Relaxed structures from a DFT study of In on Ir's site at the 1/2⟨110⟩ edge dislocation in Ir (Fm-3m)

They can include metastable forms and reference structures, such as a clean host or a free molecule. Learned potentials proposed many of the starting structures, and made any amorphous part.

The defect in the dipole's cell (InIr743), relaxed in PBEsol with the first 502 atoms held:
744
Lattice="42.242 0 0 0.0701 26.5451 2.3458 0 0 9.383" pbc="T T T"
Ir 19.674 1.133 0.743
Ir 2.668 1.22 0.73
Ir 16.853 1.278 0.72
Ir 5.489 1.352 0.706
Ir 8.315 1.439 0.677
Ir 11.181 1.449 0.669
Ir 14.026 1.4 0.69
Ir 28.224 7.383 0.734
Ir 25.526 7.457 0.736
Ir 22.84 7.565 0.741
Ir 41.702 7.654 0.747
Ir 30.897 0.72 0.81
Ir 33.708 0.748 0.805
Ir 28.086 0.762 0.802
Ir 36.507 0.834 0.788
Ir 25.286 0.861 0.784
Ir 22.484 0.992 0.763
Ir 39.303 0.955 0.769
Ir 42.103 1.085 0.75
Ir 20.177 7.7 0.76
Ir 2.107 7.796 0.775
Ir 17.555 7.863 0.803
Ir 4.707 7.96 0.83
Ir 7.276 8.044 0.896
Ir 9.841 8.022 0.949
Ir 12.414 8.031 0.931
Ir 14.977 8.009 0.867
Ir 6.8 3.602 1.431
Ir 9.733 3.622 1.377
Ir 12.665 3.618 1.392
Ir 26.747 3.003 1.547
Ir 23.969 3.109 1.533
Ir 37.836 3.08 1.538
Ir 21.181 3.238 1.515
Ir 40.616 3.198 1.523
Ir 1.162 3.329 1.503
Ir 18.383 3.382 1.49
Ir 3.962 3.468 1.474
Ir 15.565 3.534 1.456
Ir 24.257 9.728 1.515
Ir 21.604 9.854 1.529
Ir 21.813 16.566 1.547
Ir 29.52 2.937 1.554
Ir 32.292 2.931 1.555
Ir 35.063 2.984 1.55
Ir 18.97 10.005 1.554
Ir 3.313 10.1 1.57
Ir 5.931 10.223 1.606
Ir 13.737 10.248 1.623
Ir 16.351 10.158 1.589
Ir 8.541 10.271 1.633
Ir 11.137 10.272 1.638
Ir 19.172 16.71 1.567
Ir 16.514 16.827 1.579
Ir 5.818 16.881 1.584
Ir 8.494 16.936 1.588
Ir 11.169 16.945 1.59
Ir 13.844 16.908 1.586
Ir 8.284 5.759 2.011
Ir 11.192 5.761 1.983
Ir 14.15 5.728 2.069
Ir 17.116 5.632 2.23
Ir 5.264 5.703 2.182
Ir 30.916 5.138 2.314
Ir 25.435 5.249 2.306
Ir 28.178 5.171 2.312
Ir 33.652 5.159 2.313
Ir 36.393 5.227 2.308
Ir 39.138 5.327 2.3
Ir 22.684 5.359 2.296
Ir 41.892 5.447 2.288
Ir 19.923 5.49 2.277
Ir 2.424 5.579 2.26
Ir 22.99 12.017 2.301
Ir 20.355 12.164 2.323
Ir 23.235 18.714 2.306
Ir 20.597 18.867 2.339
Ir 21.048 25.434 2.341
Ir 40.864 25.39 2.347
Ir 1.424 25.523 2.329
Ir 4.221 25.648 2.309
Ir 18.241 25.573 2.321
Ir 7.017 25.749 2.291
Ir 15.44 25.696 2.301
Ir 9.823 25.798 2.282
Ir 12.638 25.779 2.285
Ir 17.726 12.317 2.352
Ir 4.569 12.395 2.368
Ir 15.094 12.433 2.383
Ir 7.204 12.476 2.398
Ir 9.835 12.503 2.415
Ir 12.462 12.49 2.409
Ir 17.926 18.993 2.353
Ir 4.428 19.056 2.357
Ir 7.128 19.131 2.358
Ir 15.235 19.091 2.356
Ir 9.832 19.166 2.358
Ir 12.534 19.152 2.358
Ir 26.69 25.154 2.39
Ir 23.864 25.29 2.364
Ir 6.901 1.404 3.036
Ir 12.611 1.437 3.022
Ir 9.741 1.451 3.015
Ir 26.686 0.806 3.139
Ir 35.109 0.785 3.143
Ir 23.885 0.924 3.119
Ir 37.904 0.892 3.124
Ir 40.702 1.019 3.105
Ir 21.08 1.062 3.099
Ir 1.263 1.153 3.086
Ir 18.266 1.205 3.077
Ir 4.078 1.289 3.065
Ir 15.44 1.345 3.052
Ir 26.874 7.415 3.08
Ir 24.181 7.507 3.083
Ir 21.505 7.63 3.094
Ir 0.788 7.722 3.104
Ir 18.86 7.777 3.123
Ir 3.413 7.877 3.145
Ir 21.742 14.33 3.109
Ir 19.109 14.479 3.132
Ir 16.465 14.604 3.149
Ir 19.435 21.139 3.143
Ir 2.979 21.211 3.135
Ir 5.723 21.307 3.128
Ir 13.938 21.339 3.125
Ir 16.682 21.254 3.132
Ir 8.463 21.368 3.123
Ir 11.2 21.38 3.123
Ir 29.49 0.733 3.153
Ir 32.305 0.725 3.155
Ir 16.264 7.949 3.179
Ir 5.994 8.019 3.209
Ir 13.695 8.034 3.247
Ir 5.849 14.661 3.157
Ir 8.505 14.715 3.168
Ir 11.159 14.723 3.171
Ir 13.813 14.687 3.163
Ir 25.017 20.865 3.222
Ir 22.2 21.005 3.166
Ir 8.557 8.041 3.273
Ir 11.129 8.018 3.297
Ir 8.262 3.624 3.741
Ir 11.193 3.619 3.722
Ir 19.783 3.308 3.849
Ir 2.56 3.398 3.836
Ir 5.374 3.54 3.803
Ir 16.979 3.456 3.82
Ir 14.134 3.597 3.773
Ir 30.906 2.926 3.9
Ir 28.134 2.964 3.897
Ir 33.677 2.951 3.899
Ir 36.449 3.028 3.89
Ir 25.36 3.052 3.886
Ir 39.225 3.137 3.877
Ir 22.576 3.172 3.871
Ir 42.009 3.262 3.859
Ir 25.59 9.676 3.856
Ir 22.928 9.787 3.867
Ir 20.285 9.927 3.886
Ir 2.001 10.024 3.9
Ir 17.659 10.085 3.916
Ir 4.623 10.17 3.934
Ir 23.126 16.487 3.878
Ir 20.495 16.641 3.904
Ir 4.482 16.838 3.927
Ir 17.845 16.773 3.92
Ir 7.156 16.914 3.933
Ir 9.832 16.946 3.935
Ir 12.507 16.933 3.934
Ir 15.18 16.873 3.929
Ir 1.507 23.342 3.911
Ir 20.944 23.258 3.926
Ir 18.154 23.39 3.906
Ir 4.286 23.459 3.897
Ir 7.058 23.548 3.886
Ir 15.374 23.501 3.892
Ir 9.83 23.593 3.882
Ir 12.601 23.575 3.884
Ir 15.043 10.213 3.953
Ir 7.238 10.257 3.968
Ir 9.84 10.274 3.984
Ir 12.435 10.265 3.979
Ir 23.743 23.113 3.952
Ir 9.744 5.763 4.33
Ir 6.777 5.737 4.43
Ir 12.648 5.752 4.35
Ir 15.676 5.691 4.517
Ir 24.061 5.301 4.647
Ir 37.765 5.274 4.65
Ir 21.305 5.423 4.634
Ir 40.514 5.385 4.641
Ir 1.031 5.513 4.623
Ir 3.833 5.646 4.58
Ir 18.526 5.561 4.604
Ir 24.311 11.953 4.638
Ir 5.619 25.703 4.646
Ir 14.04 25.745 4.637
Ir 8.418 25.781 4.63
Ir 11.232 25.798 4.628
Ir 29.547 5.148 4.66
Ir 32.284 5.142 4.66
Ir 26.807 5.205 4.655
Ir 35.022 5.188 4.657
Ir 21.671 12.089 4.657
Ir 19.04 12.241 4.683
Ir 3.253 12.332 4.699
Ir 5.886 12.443 4.729
Ir 16.41 12.382 4.713
Ir 13.778 12.468 4.744
Ir 21.922 18.794 4.672
Ir 19.265 18.933 4.693
Ir 16.582 19.046 4.701
Ir 5.777 19.098 4.703
Ir 13.885 19.127 4.703
Ir 8.48 19.154 4.704
Ir 11.183 19.165 4.704
Ir 25.277 25.217 4.721
Ir 22.454 25.363 4.698
Ir 19.644 25.504 4.677
Ir 42.266 25.457 4.684
Ir 2.823 25.587 4.665
Ir 16.84 25.638 4.656
Ir 8.52 12.495 4.755
Ir 11.148 12.501 4.761
Ir 28.104 25.104 4.752
Ir 19.675 1.132 5.434
Ir 42.103 1.085 5.442
Ir 2.668 1.22 5.422
Ir 16.853 1.279 5.411
Ir 5.489 1.353 5.398
Ir 8.315 1.439 5.369
Ir 11.181 1.449 5.36
Ir 14.027 1.4 5.381
Ir 28.224 7.383 5.425
Ir 25.526 7.457 5.427
Ir 22.84 7.565 5.433
Ir 41.702 7.653 5.439
Ir 23.057 14.252 5.441
Ir 30.897 0.719 5.501
Ir 33.708 0.748 5.496
Ir 28.086 0.762 5.494
Ir 36.507 0.834 5.479
Ir 25.286 0.861 5.475
Ir 22.484 0.992 5.455
Ir 39.303 0.955 5.46
Ir 20.177 7.7 5.451
Ir 2.107 7.796 5.467
Ir 17.555 7.863 5.494
Ir 4.706 7.96 5.521
Ir 20.427 14.406 5.467
Ir 17.789 14.546 5.487
Ir 4.521 14.617 5.497
Ir 7.177 14.694 5.509
Ir 9.832 14.725 5.517
Ir 12.485 14.711 5.514
Ir 15.139 14.652 5.502
Ir 23.603 20.935 5.532
Ir 20.814 21.075 5.497
Ir 18.057 21.2 5.483
Ir 4.352 21.263 5.477
Ir 7.094 21.343 5.471
Ir 15.309 21.3 5.474
Ir 9.832 21.38 5.468
Ir 12.568 21.366 5.469
Ir 7.276 8.044 5.588
Ir 9.841 8.022 5.641
Ir 12.414 8.031 5.622
Ir 14.977 8.009 5.559
Ir 15.564 3.534 6.148
Ir 6.8 3.602 6.122
Ir 9.733 3.622 6.068
Ir 12.665 3.618 6.084
Ir 29.52 2.937 6.245
Ir 32.292 2.931 6.246
Ir 26.747 3.003 6.238
Ir 35.063 2.984 6.241
Ir 23.969 3.109 6.225
Ir 37.836 3.08 6.229
Ir 21.181 3.238 6.207
Ir 40.616 3.198 6.214
Ir 1.162 3.329 6.194
Ir 18.384 3.381 6.181
Ir 3.962 3.468 6.166
Ir 24.257 9.728 6.206
Ir 21.604 9.854 6.221
Ir 18.97 10.005 6.245
Ir 21.813 16.566 6.238
Ir 2.897 23.403 6.249
Ir 16.763 23.449 6.244
Ir 5.673 23.508 6.236
Ir 13.988 23.544 6.232
Ir 8.444 23.577 6.229
Ir 11.215 23.592 6.228
Ir 3.313 10.1 6.262
Ir 5.931 10.223 6.298
Ir 13.737 10.248 6.314
Ir 16.351 10.158 6.28
Ir 8.541 10.271 6.324
Ir 11.137 10.272 6.33
Ir 19.172 16.71 6.259
Ir 16.514 16.827 6.271
Ir 5.818 16.881 6.276
Ir 8.494 16.936 6.28
Ir 11.169 16.945 6.281
Ir 13.844 16.908 6.277
Ir 25.15 23.037 6.315
Ir 22.343 23.187 6.283
Ir 19.548 23.326 6.261
Ir 8.284 5.759 6.702
Ir 11.192 5.761 6.675
Ir 14.15 5.728 6.76
Ir 17.116 5.632 6.922
Ir 5.264 5.703 6.873
Ir 30.916 5.138 7.006
Ir 25.435 5.249 6.998
Ir 28.178 5.17 7.004
Ir 33.652 5.159 7.005
Ir 36.393 5.227 7
Ir 39.138 5.327 6.992
Ir 22.684 5.359 6.987
Ir 41.892 5.447 6.98
Ir 19.923 5.49 6.968
Ir 2.424 5.579 6.952
Ir 22.99 12.017 6.993
Ir 20.355 12.164 7.015
Ir 17.726 12.317 7.043
Ir 23.235 18.714 6.997
Ir 20.597 18.867 7.031
Ir 17.926 18.993 7.044
Ir 4.428 19.056 7.048
Ir 7.128 19.131 7.049
Ir 15.235 19.091 7.048
Ir 9.832 19.166 7.05
Ir 12.534 19.152 7.049
Ir 21.048 25.434 7.033
Ir 40.864 25.39 7.039
Ir 1.424 25.523 7.02
Ir 4.221 25.648 7.001
Ir 18.241 25.573 7.013
Ir 7.017 25.749 6.983
Ir 15.441 25.696 6.992
Ir 9.823 25.798 6.973
Ir 12.638 25.779 6.977
Ir 4.569 12.395 7.059
Ir 15.094 12.433 7.075
Ir 7.204 12.476 7.089
Ir 9.835 12.503 7.106
Ir 12.462 12.49 7.101
Ir 26.691 25.154 7.082
Ir 23.864 25.29 7.055
Ir 15.44 1.345 7.743
Ir 6.901 1.405 7.728
Ir 12.611 1.437 7.714
Ir 9.741 1.451 7.706
Ir 29.49 0.733 7.845
Ir 32.305 0.726 7.846
Ir 26.686 0.806 7.831
Ir 35.109 0.785 7.834
Ir 23.885 0.924 7.811
Ir 37.904 0.892 7.816
Ir 40.702 1.019 7.797
Ir 21.08 1.062 7.791
Ir 1.264 1.153 7.778
Ir 18.266 1.205 7.769
Ir 4.078 1.289 7.756
Ir 26.874 7.415 7.772
Ir 24.181 7.507 7.775
Ir 21.505 7.63 7.786
Ir 0.788 7.722 7.796
Ir 18.86 7.777 7.815
Ir 3.413 7.877 7.837
Ir 21.742 14.33 7.801
Ir 19.109 14.479 7.824
Ir 16.465 14.604 7.841
Ir 5.849 14.661 7.849
Ir 19.435 21.139 7.835
Ir 2.979 21.211 7.827
Ir 5.723 21.307 7.819
Ir 13.938 21.339 7.817
Ir 16.682 21.254 7.824
Ir 8.463 21.368 7.815
Ir 11.2 21.38 7.814
Ir 16.264 7.949 7.87
Ir 5.994 8.019 7.9
Ir 13.695 8.034 7.938
Ir 8.505 14.715 7.86
Ir 11.159 14.723 7.863
Ir 13.813 14.687 7.855
Ir 25.017 20.865 7.913
Ir 22.2 21.005 7.857
Ir 8.558 8.041 7.964
Ir 11.129 8.018 7.988
Ir 8.262 3.625 8.433
Ir 11.194 3.619 8.413
Ir 19.783 3.308 8.541
Ir 2.56 3.398 8.527
Ir 5.374 3.54 8.494
Ir 16.979 3.456 8.511
Ir 14.134 3.597 8.465
Ir 25.59 9.676 8.547
Ir 30.906 2.926 8.592
Ir 28.134 2.964 8.589
Ir 33.677 2.951 8.591
Ir 36.449 3.028 8.582
Ir 25.359 3.052 8.578
Ir 39.225 3.137 8.568
Ir 22.576 3.172 8.562
Ir 42.009 3.262 8.551
Ir 22.928 9.787 8.558
Ir 20.285 9.927 8.577
Ir 2.001 10.024 8.591
Ir 17.659 10.085 8.608
Ir 4.623 10.17 8.625
Ir 15.043 10.213 8.644
Ir 23.126 16.487 8.569
Ir 20.495 16.641 8.596
Ir 4.482 16.838 8.619
Ir 17.845 16.773 8.612
Ir 7.156 16.914 8.624
Ir 9.832 16.946 8.627
Ir 12.507 16.933 8.625
Ir 15.18 16.873 8.62
Ir 23.743 23.113 8.644
Ir 1.507 23.342 8.603
Ir 20.944 23.258 8.617
Ir 18.154 23.39 8.598
Ir 4.286 23.459 8.588
Ir 7.058 23.548 8.577
Ir 15.374 23.501 8.583
Ir 9.83 23.593 8.574
Ir 12.601 23.575 8.575
Ir 7.238 10.257 8.659
Ir 9.84 10.274 8.675
Ir 12.435 10.265 8.671
Ir 9.744 5.764 9.022
Ir 12.648 5.752 9.041
Ir 6.776 5.737 9.122
Ir 15.676 5.691 9.209
Ir 26.807 5.205 9.347
Ir 35.022 5.188 9.348
Ir 24.061 5.301 9.339
Ir 37.765 5.274 9.342
Ir 21.305 5.423 9.326
Ir 40.515 5.385 9.332
Ir 1.031 5.513 9.315
Ir 3.833 5.646 9.271
Ir 18.526 5.561 9.295
Ir 24.311 11.953 9.33
Ir 21.671 12.089 9.349
Ir 16.84 25.638 9.348
Ir 5.619 25.703 9.337
Ir 14.04 25.745 9.329
Ir 8.418 25.781 9.322
Ir 11.232 25.798 9.319
Ir 29.547 5.148 9.351
Ir 32.284 5.142 9.352
Ir 19.04 12.241 9.374
Ir 3.253 12.332 9.39
Ir 5.886 12.443 9.421
Ir 16.41 12.382 9.404
Ir 8.52 12.495 9.446
Ir 13.777 12.468 9.436
Ir 21.922 18.794 9.363
Ir 19.265 18.933 9.385
Ir 16.582 19.046 9.392
Ir 5.777 19.098 9.395
Ir 13.885 19.127 9.395
Ir 8.48 19.154 9.395
Ir 11.183 19.165 9.395
Ir 28.104 25.105 9.444
Ir 25.277 25.217 9.413
Ir 22.454 25.363 9.389
Ir 19.644 25.504 9.369
Ir 42.266 25.457 9.375
Ir 2.823 25.587 9.356
Ir 11.148 12.501 9.452
Ir 23.057 14.252 10.132
Ir 20.427 14.406 10.159
Ir 17.789 14.546 10.179
Ir 4.521 14.617 10.188
Ir 7.177 14.694 10.201
Ir 9.832 14.725 10.209
Ir 12.485 14.711 10.206
Ir 15.139 14.652 10.194
Ir 23.603 20.935 10.224
Ir 20.814 21.075 10.189
Ir 18.057 21.2 10.175
Ir 4.352 21.263 10.168
Ir 7.094 21.343 10.162
Ir 15.309 21.3 10.166
Ir 9.832 21.38 10.16
Ir 12.568 21.366 10.161
Ir 2.897 23.403 10.941
Ir 16.763 23.449 10.936
Ir 5.673 23.508 10.928
Ir 13.988 23.544 10.924
Ir 8.444 23.577 10.92
Ir 11.215 23.592 10.92
Ir 25.15 23.037 11.006
Ir 22.343 23.187 10.975
Ir 19.548 23.326 10.952
Ir 30.925 7.351 0.733
Ir 33.629 7.37 0.734
Ir 36.332 7.433 0.734
Ir 39.027 7.529 0.736
Ir 26.924 9.634 1.507
Ir 29.597 9.581 1.503
Ir 32.272 9.57 1.503
Ir 34.949 9.612 1.505
Ir 37.623 9.69 1.512
Ir 40.284 9.811 1.522
Ir 0.686 9.95 1.541
Ir 27.056 16.293 1.477
Ir 29.645 16.252 1.454
Ir 32.226 16.25 1.451
In 34.861 16.277 1.471
Ir 24.436 16.408 1.514
Ir 37.507 16.377 1.512
Ir 40.112 16.52 1.541
Ir 0.49 16.662 1.563
Ir 3.15 16.787 1.577
Ir 30.952 18.501 2.135
Ir 25.822 18.546 2.246
Ir 28.386 18.488 2.18
Ir 33.518 18.549 2.173
Ir 36.105 18.575 2.243
Ir 28.289 11.823 2.272
Ir 30.942 11.795 2.266
Ir 33.596 11.802 2.272
Ir 25.635 11.898 2.285
Ir 36.255 11.862 2.284
Ir 38.904 11.977 2.296
Ir 41.545 12.113 2.315
Ir 1.938 12.26 2.338
Ir 38.693 18.665 2.293
Ir 41.32 18.824 2.337
Ir 1.741 18.949 2.351
Ir 29.52 25.081 2.418
Ir 32.388 25.077 2.422
Ir 35.229 25.132 2.395
Ir 38.052 25.254 2.368
Ir 29.635 14.026 3.023
Ir 32.269 14.027 3.018
Ir 27.003 14.072 3.048
Ir 29.575 7.362 3.079
Ir 32.277 7.356 3.079
Ir 34.981 7.396 3.079
Ir 37.681 7.478 3.081
Ir 40.367 7.589 3.086
Ir 34.897 14.003 3.078
Ir 37.526 14.147 3.069
Ir 24.371 14.179 3.079
Ir 40.164 14.283 3.1
Ir 0.556 14.428 3.125
Ir 3.198 14.56 3.143
Ir 0.227 21.095 3.146
Ir 36.894 20.854 3.239
Ir 39.701 20.965 3.173
Ir 28.019 20.783 3.397
Ir 33.855 20.797 3.428
Ir 30.945 20.759 3.452
Ir 30.935 9.573 3.847
Ir 33.61 9.584 3.849
Ir 33.545 16.25 3.843
Ir 25.743 16.341 3.841
Ir 28.352 16.265 3.812
Ir 30.956 16.25 3.8
Ir 28.261 9.601 3.85
Ir 36.288 9.644 3.854
Ir 38.955 9.75 3.861
Ir 41.608 9.878 3.876
Ir 36.182 16.313 3.874
Ir 38.787 16.445 3.875
Ir 41.421 16.594 3.902
Ir 1.822 16.728 3.917
Ir 40.963 23.215 3.93
Ir 35.342 22.941 3.997
Ir 26.57 22.961 3.988
Ir 38.162 23.076 3.958
Ir 29.487 22.904 4.053
Ir 32.392 22.909 4.059
Ir 29.669 18.495 4.495
Ir 32.242 18.494 4.488
Ir 34.81 18.485 4.533
Ir 29.615 11.803 4.614
Ir 32.269 11.796 4.613
Ir 34.925 11.813 4.634
Ir 26.962 11.854 4.623
Ir 37.58 11.918 4.635
Ir 40.227 12.042 4.65
Ir 27.107 18.5 4.557
Ir 24.534 18.626 4.624
Ir 37.389 18.595 4.604
Ir 0.621 12.186 4.671
Ir 39.996 18.749 4.665
Ir 0.405 18.889 4.691
Ir 3.083 19.007 4.701
Ir 36.642 25.189 4.727
Ir 39.462 25.325 4.704
Ir 30.952 25.076 4.772
Ir 33.818 25.092 4.753
Ir 30.926 7.352 5.424
Ir 33.629 7.37 5.426
Ir 36.332 7.432 5.426
Ir 39.026 7.531 5.428
Ir 28.32 14.042 5.379
Ir 30.949 14.016 5.366
Ir 33.578 14.026 5.384
Ir 25.687 14.118 5.409
Ir 36.215 14.088 5.408
Ir 38.849 14.206 5.431
Ir 41.481 14.355 5.459
Ir 1.876 14.497 5.48
Ir 38.3 20.899 5.543
Ir 41.091 21.03 5.5
Ir 1.604 21.156 5.486
Ir 26.486 20.816 5.644
Ir 35.385 20.795 5.672
Ir 29.5 20.763 5.79
Ir 32.382 20.763 5.788
Ir 32.24 16.248 6.144
Ir 29.651 16.253 6.146
Ir 26.924 9.633 6.198
Ir 29.597 9.58 6.194
Ir 32.272 9.573 6.193
Ir 34.949 9.616 6.195
Ir 37.623 9.695 6.202
Ir 40.284 9.81 6.214
Ir 0.686 9.949 6.232
Ir 27.049 16.293 6.169
Ir 34.859 16.275 6.164
Ir 24.435 16.409 6.205
Ir 37.491 16.371 6.198
Ir 40.106 16.52 6.233
Ir 0.496 16.664 6.255
Ir 3.151 16.787 6.268
Ir 36.756 23.003 6.321
Ir 39.567 23.147 6.288
Ir 0.115 23.28 6.266
Ir 28.011 22.912 6.367
Ir 30.943 22.907 6.409
Ir 33.88 22.904 6.374
Ir 30.958 18.507 6.827
Ir 25.824 18.548 6.937
Ir 28.389 18.484 6.871
Ir 33.532 18.49 6.858
Ir 36.106 18.515 6.913
Ir 28.288 11.822 6.963
Ir 30.941 11.794 6.955
Ir 33.595 11.807 6.967
Ir 25.635 11.898 6.976
Ir 36.254 11.868 6.977
Ir 38.907 11.977 6.985
Ir 41.546 12.112 7.006
Ir 1.937 12.26 7.03
Ir 38.687 18.671 6.988
Ir 41.317 18.821 7.027
Ir 1.742 18.95 7.043
Ir 29.519 25.08 7.11
Ir 32.394 25.075 7.111
Ir 35.228 25.132 7.087
Ir 38.052 25.253 7.059
Ir 29.634 14.025 7.717
Ir 32.261 14.019 7.718
Ir 27.003 14.073 7.739
Ir 34.897 14.056 7.742
Ir 29.575 7.363 7.771
Ir 32.276 7.355 7.77
Ir 34.981 7.397 7.771
Ir 37.682 7.478 7.771
Ir 40.367 7.589 7.777
Ir 37.534 14.138 7.767
Ir 24.371 14.179 7.77
Ir 40.165 14.281 7.793
Ir 0.557 14.428 7.816
Ir 3.198 14.561 7.834
Ir 0.227 21.095 7.837
Ir 36.873 20.83 7.93
Ir 39.702 20.963 7.862
Ir 28.015 20.782 8.086
Ir 30.947 20.761 8.147
Ir 33.842 20.791 8.093
Ir 28.26 9.601 8.542
Ir 30.936 9.575 8.54
Ir 33.611 9.582 8.54
Ir 36.286 9.642 8.545
Ir 30.954 16.248 8.483
Ir 25.742 16.341 8.533
Ir 28.351 16.264 8.497
Ir 33.541 16.265 8.46
Ir 36.179 16.318 8.488
Ir 38.954 9.754 8.554
Ir 41.608 9.877 8.567
Ir 38.787 16.44 8.558
Ir 41.42 16.593 8.588
Ir 1.822 16.728 8.608
Ir 38.165 23.072 8.648
Ir 40.962 23.213 8.622
Ir 29.483 22.903 8.744
Ir 32.401 22.91 8.746
Ir 35.336 22.939 8.687
Ir 26.569 22.962 8.68
Ir 27.108 18.499 9.247
Ir 29.672 18.492 9.189
Ir 32.253 18.484 9.194
Ir 34.818 18.552 9.192
Ir 29.613 11.803 9.305
Ir 32.262 11.781 9.3
Ir 34.925 11.826 9.311
Ir 26.961 11.854 9.315
Ir 37.586 11.903 9.322
Ir 40.228 12.044 9.342
Ir 24.535 18.626 9.316
Ir 37.389 18.572 9.311
Ir 0.621 12.186 9.363
Ir 39.997 18.748 9.356
Ir 0.405 18.888 9.382
Ir 3.083 19.007 9.393
Ir 33.814 25.093 9.448
Ir 36.641 25.188 9.415
Ir 39.46 25.322 9.394
Ir 30.954 25.074 9.46
Ir 28.317 14.04 10.07
Ir 30.947 14.019 10.059
Ir 33.564 13.99 10.059
Ir 36.228 14.046 10.087
Ir 25.686 14.119 10.101
Ir 38.848 14.21 10.126
Ir 41.483 14.353 10.15
Ir 1.877 14.498 10.172
Ir 38.298 20.892 10.23
Ir 41.09 21.029 10.193
Ir 1.604 21.155 10.178
Ir 26.487 20.815 10.336
Ir 35.346 20.809 10.382
Ir 29.498 20.763 10.479
Ir 32.384 20.769 10.474
Ir 36.758 23.005 11.005
Ir 39.566 23.145 10.979
Ir 0.115 23.28 10.957
Ir 28.011 22.912 11.059
Ir 30.946 22.907 11.098
Ir 33.87 22.914 11.072
